Calculated properties

With HSE06@PBE, we obtain for Cs2NaLaCl6 (P4/mmm) (at 4 GPa) a theoretical bandgap of 5.3 eV. With PET-MAD-S 1.6 (machine-learned potential), we obtain for TaSi$_{2}$C$_{3}$ (P3m1, trigonal) (remark: without LO-TO splitting) a highest optical phonon frequency at Γ of 866 cm^-1. With bond-order (force field), we obtain for ordered CdSe$_{0.25}$Te$_{0.75}$ (P3m1, trigonal) (-2% biaxial strain parallel to (0001)) a mean atomic volume of 32 Å^3/atom. With PBE+D3(BJ), we obtain for ZrSn$_{3}$S$_{2}$Se$_{6}$ (P3m1, trigonal) a formation energy from the elements of -0.7 eV atom⁻¹.